Simulation summary

| Formula | Space group | Functional | Result |
|---|---|---|---|
| Sr$_8$SiTe$_5$Br$_2$ | I4/mmm | r²SCAN+rVV10 | crystal density 4.45 g/cm³; decomposition energy (negative if stable) 33 meV atom⁻¹; E$_{coh}$ 4.03 eV per atom |
| Li$_{17}$In$_{21}$O$_{40}$ | P1 | r²SCAN | crystal density 5.96 g/cm³; decomposition energy (negative if stable) 26 meV atom⁻¹; E$_{coh}$ 4.36 eV per atom |
| MgBeP$_4$O$_{12}$ | C222$_1$ | r²SCAN | crystal density 2.51 g/cm³; decomposition energy (negative if stable) 40 meV atom⁻¹; E$_{coh}$ 5.46 eV per atom |
| Pd9As8 | Fm-3m | r²SCAN+rVV10 | crystal density 7.88 g/cm³; E$_{coh}$ 4.04 eV per atom; DOS at the Fermi level 0.368 per eV per atom |
| ordered Na$_{1.5}$Li$_{0.5}$WMo$_2$Se$_4$ | P-1 | r²SCAN | crystal density 6.65 g/cm³; E$_{coh}$ 4.33 eV per atom |
| Nb2AgC | P-3m1 | r²SCAN | crystal density 8.35 g/cm³; E$_{coh}$ 6.17 eV per atom; DOS at the Fermi level 0.541 per eV per atom |
| ordered In$_2$Se$_{1.5}$S$_{1.5}$ | I4$_1$md | r²SCAN+rVV10 | crystal density 5.08 g/cm³; decomposition energy (negative if stable) 17 meV atom⁻¹; E$_{coh}$ 3.50 eV per atom |
| Zr9Ga2C6 | P-3m1 | r²SCAN | crystal density 6.41 g/cm³; decomposition energy (negative if stable) 27 meV atom⁻¹; E$_{coh}$ 6.93 eV per atom; DOS at the Fermi level 0.33 per eV per atom |